HSE06 ΔSCF on r2SCAN geometries predicts that an O atom (of a hydroxyl; neighbours Zn at 2.12 Å (which has 4 O), In at 2.19 Å (5 O), In at 2.20 Å (6 O); H at 0.982 Å; 0.98 Å from the defect) at interstitial H (charge +1; as a hydroxyl; nearest metals In at 2.5 Å, In at 2.6 Å, Zn at 2.8 Å, In at 3.1 Å and Ga at 3.3 Å) in amorphous In-Ga-Zn-O (In:Ga:Zn = 10:1:1) (remark: a learned potential made the glass; without the cell's charged background, about 0.2 eV higher per unit of positive charge) has a ΔEB(O 1s) with respect to the pristine-film O average of 2.24 eV. r2SCAN ΔSCF gives an O atom (neighbours Zn at 1.87 Å (which has 4 O), Zn at 1.88 Å (3 O), Zn at 1.94 Å (4 O); 2.78 Å from the defect) at interstitial H (charge -1; as H on metal; nearest metals Zn at 1.6 Å, Zn at 1.8 Å, Zn at 1.9 Å, Zn at 3.3 Å and Zn at 3.4 Å) in amorphous Ga-Zn oxide (Ga:Zn = 1:5) (remark: not checked against measurements; a learned potential made the glass; usually not the lowest form at this charge; without the cell's charged background, about 0.2 eV higher per unit of positive charge) a ΔEB(O 1s) with respect to the pristine-film O average of -0.52 eV. HSE06 ΔSCF on r2SCAN+rVV10 geometries gives an O atom (in C8H21HfO4; bonded to C and Hf; one of 3 alike) of reacted Hf(OEt)4 (turned into C8H21HfO4 (with H from the slab, on O)) on OH-terminated α-cristobalite SiO₂(101) bearing 4.9 single Si–OH groups per square nanometer (adsorbed at a surface density of 0.61 × 10¹⁴ per cm²) (remark: not checked against measurements; other products may be lower) a core-level O 1s binding-energy shift (relative to O bonded to C and Hf in gaseous Hf(OEt)4) of -0.48 eV. r2SCAN ΔSCF gives an O atom (neighbours Ga at 1.83 Å (which has 4 O), Ga at 1.92 Å (6 O), Ga at 1.97 Å (5 O); 2.5 Å from the defect) at interstitial H (charge -1; as H on metal; nearest metals Ga at 1.6 Å, Ga at 2.0 Å, Ga at 2.7 Å, Ga at 2.8 Å and Ga at 3.2 Å) in a-Ga₂O₃ (remark: not checked against measurements; a learned potential made the glass; usually not the lowest form at this charge; without the cell's charged background, about 0.2 eV higher per unit of positive charge) a ΔEB(O 1s) with respect to the pristine-film O average of -0.10 eV. HSE06 ΔSCF on r2SCAN geometries predicts that an O atom (neighbours Ga at 1.84 Å (which has 4 O), Zn at 2.04 Å (5 O), In at 2.15 Å (5 O), In at 2.50 Å (5 O); 2.38 Å from the defect) at an O vacancy holding one H (charge +1; as H on metal; the missing O was bonded to 3 Ga and 1 Zn; nearest metals Ga at 2.1 Å, Zn at 2.2 Å, Ga at 2.4 Å, Ga at 2.5 Å and Ga at 3.1 Å) in amorphous InGaZnO4 of low density (5.53 g/cm³) (remark: not checked against measurements; a learned potential made the glass; the structure isn't a minimum in HSE06; without the cell's charged background, about 0.2 eV higher per unit of positive charge) has a ΔEB(O 1s) with respect to the pristine-film O average of 0.37 eV. HSE06 ΔSCF gives an O atom (bonded to 2 Si at 1.62 to 1.64 Å with an angle of 177°; 2.6 Å from the defect's centre; 0.2 Å into the Si from the Si/SiO2 interface at the channel's lower face) at an O vacancy (charge 0; 0.9 Å into the amorphous SiO2 from the Si/SiO2 interface at the channel's lower face) in a stack of HfO2/SiO2 on Si(001) (remark: atoms' shifts narrowly missed their lab check; one small model of the interface) a change in the same atom's O 1s binding energy on introducing the defect of -0.17 eV. HSE06 ΔSCF on r2SCAN geometries predicts that a random atom in amorphous In-Ga-Zn-O (In:Ga:Zn = 2:1:2) (non-defective) (remark: not checked against measurements; a learned potential made the glass) has a mean O 1s binding-energy shift of the 4 sites coordinated by 2 Ga and 1 Zn, referenced to the mean for O in the defect-free film of 0.18 eV, a mean O 1s binding-energy shift of the 3 sites coordinated by 1 Ga and 3 Zn, referenced to the mean for O in the defect-free film of 0.19 eV, a mean O 1s binding-energy shift of the 5 sites coordinated by 2 In and 2 Zn, referenced to the mean for O in the defect-free film of 0.00 eV, a mean O 1s binding-energy shift of the 4 sites coordinated by 3 In and 1 Zn, referenced to the mean for O in the defect-free film of -0.12 eV, an O 1s BE shift vs. the defect-free film's O mean (average of the 4 sites with 1 In, 1 Ga, and 1 Zn nearest neighbors) of -0.14 eV and a Zn 2p BE shift vs. the defect-free film's Zn mean (average of 8 sites) of 0.02 eV. HSE06 ΔSCF on r2SCAN geometries gives an O atom (neighbours Ga at 1.95 Å (which has 5 O), In at 2.10 Å (6 O), In at 2.11 Å (6 O); 3.62 Å from the defect) at an O vacancy (charge 0; the missing O was bonded to 2 In and 1 Ga; nearest metals Ga at 1.6 Å, In at 1.9 Å, In at 2.4 Å, Ga at 3.0 Å and Ga at 3.4 Å) in amorphous InGaO_x (In/Ga = 1/2) (remark: not checked against measurements; a learned potential made the glass) a ΔEB(O 1s) with respect to the pristine-film O average of -1.12 eV. HSE06 ΔSCF predicts that an O atom (bonded to 2 Si at 1.59 to 1.67 Å with an angle of 144°; 1.6 Å from the defect's centre; 0.2 Å into the Si from the interface) at a Si dangling bond (backed by two Si and one O) (charge +1; 1.1 Å into the Si from the interface) in a stack of (001)Si/HfO₂ structure (remark: atoms' shifts narrowly missed their lab check; one small model of the interface) has a change in the same atom's O 1s binding energy on introducing the defect of 0.70 eV. HSE06 ΔSCF predicts that an added O atom (bonded to 1 H at 0.96 Å and 1 Si at 1.65 Å with an angle of 114°; 0.3 Å into the amorphous SiO2 from the interface) at a regular Si-Si bond with added H and OH (charge 0; 0.6 Å into the Si from the interface) in a stack of model structure 2 for the SiO₂-on-Si(001) system (remark: atoms' shifts narrowly missed their lab check; one small model of the interface) has an O 1s chemical shift from the average binding energy in the bulk-like region of the amorphous SiO₂ in the absence of the defect of -0.61 eV. PBEsol ΔSCF on HSE06 geometries gives an O atom (bonded to 1 Ga at 1.92 Å, 2 Zn at 1.99 to 2.17 Å and 1 In at 2.29 Å; 2.4 Å from the defect's centre; 5.0 Å into the amorphous InGaZnO4 from the interface) at an O vacancy (charge +2; 6.4 Å into the amorphous InGaZnO4 from the interface) in a stack of amorphous Al2O3 on amorphous InGaZnO4 (remark: atoms' shifts narrowly missed their lab check; one small model of the interface; includes a wider rearrangement of the stack; atoms move off their sites; the defect has rebonded away from its first site) an O 1s chemical shift from the average binding energy in the bulk-like region of the amorphous InGaZnO₄ in the absence of the defect of 0.68 eV, an O 1s binding energy shift due to initial-state effects, relative to the line averaged over the interior of the amorphous InGaZnO₄ before the defect is introduced of 0.76 eV and a core-hole relaxation contribution to the O 1s chemical shift vs. the defect-free a-InGaZnO₄ interior average of -0.08 eV. LAK ΔSCF on r2SCAN geometries gives an O atom (bonded to 1 Ti at 1.87 Å and 2 Hf at 2.18 to 2.20 Å; 2.8 Å from the defect's centre; 2.1 Å into the amorphous HfO2 from the electrode's outer plane) at Cl on N's site (in the electrode's outer plane) in a stack of TiN(001)/a-HfO₂/TiN(001) (+5.2 O/nm²) (remark: atoms' shifts narrowly missed their lab check; one small model of the interface; the stack has a lower, rebuilt form; includes a wider rearrangement of the stack; atoms move off their sites; the shift's zero is unsure by a few tenths of an eV) an EB(O 1s) − ⟨EB⟩(O 1s in defect-free amorphous HfO₂, 3–5.5 Å from the metal) of 0.20 eV. HSE06 ΔSCF on r2SCAN geometries gives a Mg_Zn-Sn_Zn pair in wurtzite zinc monoxide (space group P6₃mc) (charge +2, atom: O with 1 Sn at 1.98 Å, 1 Mg at 2.03 Å and 2 Zn at 2.08 to 2.09 Å, 2.0 Å from the defect) (remark: such values missed their lab check) an O 1s core-level binding energy shift from the defect-free crystal of 1.98 eV. LAK ΔSCF on r2SCAN geometries gives an O atom (neighbours Ga at 1.82 Å (which has 4 O), Ga at 1.87 Å (4 O), In at 2.15 Å (5 O)) in amorphous In-Ga-Zn oxide (In:Ga:Zn = 1:3:2) (defect-free, quenched sample 7) (remark: not checked against measurements; a learned potential made the glass) a ΔEB(O 1s) with respect to the pristine-film O average of 0.13 eV. HSE06 ΔSCF on r2SCAN geometries gives an O atom (neighbours Zn at 1.88 Å (which has 3 O), Zn at 1.94 Å (3 O), Zn at 1.94 Å (4 O), Zn at 2.07 Å (5 O); 2.75 Å from the defect) at an O vacancy holding one H (charge +1; as H on metal; the missing O was bonded to 2 In and 1 Zn; nearest metals Zn at 1.8 Å, In at 2.1 Å, Zn at 2.7 Å, In at 2.7 Å and Zn at 2.9 Å) in amorphous In-Zn oxide (In:Zn = 1:3) (remark: not checked against measurements; a learned potential made the glass; includes a lasting rearrangement of the glass; without the cell's charged background, about 0.2 eV higher per unit of positive charge) a ΔEB(O 1s) with respect to the pristine-film O average of 0.37 eV. PBEsol ΔSCF on HSE06 geometries gives an O atom (bonded to 2 Al at 1.77 to 1.90 Å and 1 In at 2.11 Å; 1.6 Å from the defect's centre; 0.7 Å into the amorphous Al2O3 from the interface) at an O vacancy (charge +2; 1.2 Å into the amorphous Al2O3 from the interface) in a stack of amorphous-Al₂O₃/bixbyite-In₂O₃(001) stack (remark: atoms' shifts narrowly missed their lab check; one small model of the interface) a change in the same atom's O 1s binding energy on introducing the defect of 1.13 eV, an initial-state O 1s binding energy shift relative to the same atom in the defect-free structure of 0.91 eV and a contribution of final-state screening to the oxygen 1s XPS shift compared with the same atom without the defect of 0.22 eV.